1. ordered Sc0.375In0.375Ga0.25N (P2/m), silicon atom occupying a gallium lattice site (site 2 of 2), 1 in 4: DFT-PBEsol (remark: doubtful) substitution energy E_sub -0.06 eV